Computed values

r2SCAN run on Sn3ScMg2 in Cmmm, #65, (010) face, 21.4 Å film finished: work function Φ = 3.80 eV